Calculated properties

AgSbTe2 (silver antimony ditelluride) (#123)
functional: r2SCAN+rVV10
free-carrier plasma frequency: 4.56 eV
r.m.s. Fermi speed: 7.72 ×10⁵ m/s
ρ0 × λ: 19.6 ×10⁻¹⁶ Ω m²
plasma frequency along the direction where it is lowest: 3.88 eV
highest plasma frequency ωp in any direction: 4.87 eV
resistivity–mean free path product along the best axis: 17.6 ×10⁻¹⁶ Ω m²

Fe1 O6 Rh1 Sr1 (#149)
functional: r2SCAN
average on-site plus induced spin moment μs per Fe: 2.75 μB
average on-site plus induced spin moment μs per Rh: 1.74 μB

S5 Sc6 Zn1 (#12)
functional: r2SCAN
hyperbolic bandwidth: 0.00 eV
average interband contribution to Im(ε) in the 800–2500 nm range: 26

CsLiZnTe2 (I-4m2)
functional: r2SCAN+rVV10 shifted to the HSE06 gap
theoretical excess of the optical onset over the energy gap: 0.08 eV
E_onset (direct absorption, α = 10/μm): 3.18 eV
absorption coefficient at 589 nm from direct transitions: 0.00 per μm
photovoltaic efficiency limit of a 0.5 μm film from direct optical transitions: 11.0 %